Computed values

compound & symmetry & case & functional & remark & result \\
\hline
La3NPSb & P21/m & Ce substituting for La (16-fold site), 1 in 12 & DFT (r2SCAN) & doubtful: the moment doesn't fit the electron count, so bands are partly filled on this k-mesh & net μ$_{spin}$ per cell 0.778 Bohr magnetons; largest atomic spin magnetic moment 0.723 Bohr magnetons \\
(110) Fe$_{2}$La$_{2}$P$_{2}$N surface & C2/m & thickness t = 6.9 Å & AM05 & - & density of electronic states g(E) within roughly 0.2 eV on either side of the Fermi level 0.721 states/eV per atom \\
Ba5Ta2Nb2O15 & P3m1 & - & DFT (r2SCAN) & - & electron band mass 1.03 m0 \\
HCdOF & - & (010) film, about 11 Å thick (on the ordered crystal's own axes), with Cl for the outermost F & DFT (r2SCAN) & - & electron affinity 5.13 eV \\